Formula, Symmetry, Functional, Heat of formation [eV/atom]
NaY7C4, P-6m2, r2SCAN, -0.3
Mn7Si2B6, Pmmn, r2SCAN, -0.4
NaLi2Ti8Ga7Al2, P4/nmm, r²SCAN+rVV10, -0.4
Be3WN4, "I-42m, no. 121", HSE06, -0.8